Simulation summary

Within PBEsol, cubic Cu₇O₁₂Y in Im-3 is found to have a DOS within ~0.4 eV of E_F of 0.439 states/eV per atom. Within PBEsol, Pt2Zn4GaSi in P-6 is found to have a DOS within ~0.4 eV of E_F of 0.162 states/eV per atom and a relative energy E_rel (reference: P-6m2 ordering) of -16.95 meV/atom. Within r2SCAN, orthorhombic FeIr₃ in Cmcm (under biaxial strain of -1% in the (001) plane) is found to have a DOS within ~0.4 eV of E_F of 0.837 states/eV per atom and a highest spin magnetic moment among all atomic sites of 3.030 μB. monoclinic Al₆Co₂Ir₃Ni in Pm was studied in LDA, where its DOS within ~0.4 eV of E_F equals 0.426 states/eV per atom, its spin polarisation in the vicinity of the Fermi level equals 1.96 % and its highest spin magnetic moment among all atomic sites equals 0.156 μB. tetragonal Ga₂GeNi₁₂Ta in I4/mmm (under biaxial strain of -3% in the (001) plane) was studied in r2SCAN, where its DOS within ~0.4 eV of E_F equals 0.714 states/eV per atom, its strain energy per atom equals 15.87 meV/atom and its average of the two in-plane principal stresses (tension taken as positive) equals -8.262 GPa. rhombohedral Au₄In₃Sb₂Sn₃ in R3m (under biaxial strain of +0.5% in the (0001) plane) was studied in r2SCAN, where its DOS within ~0.4 eV of E_F equals 0.410 states/eV per atom, its strain energy per atom equals 0.210 meV/atom and its average of the two in-plane principal stresses (tension taken as positive) equals 0.194 GPa. Ba2PdGa3 in Fmmm was studied in PBEsol, where its DOS within ~0.4 eV of E_F equals 0.730 states/eV per atom. ZrNbMo2Si2 in Pmn21 was studied in r2SCAN, where its DOS within ~0.4 eV of E_F equals 0.560 states/eV per atom, its G_VRH equals 110.3 GPa, its Hill-averaged Young's modulus equals 280.6 GPa, its ν (Hill average) equals 0.272, its longitudinal sound speed in the polycrystalline material equals 6.893 km s⁻¹ and its shear sound speed (polycrystalline) equals 3.859 km s⁻¹.